Computed values

crystal; symmetry; method; volume [Å³ per atom]
MoNb₂Hf; F-43m, #216; r2SCAN; 18
Ga8CrTa7F48; P1; r2SCAN; 15